1. Ge1 Nb5 in No. 65: r²SCAN main component V_zz of the EFG tensor at Ge -1.09 ×10²¹ V/m², EFG asymmetry parameter η at the Ge site 0.80, absolute value of eQV_zz/h at the germanium nucleus 5.17 MHz, max. NQR freq. (Ge) 0.815 MHz